At the r2SCAN+rVV10 level, ZnS (wurtzite), Ca content 41.7% of cation sites (stress-free, one quasi-random Zn28Ca20S48 cell) (remark: not checked against measurements) shows a kt2 (electromechanical coupling) of 19.0 %.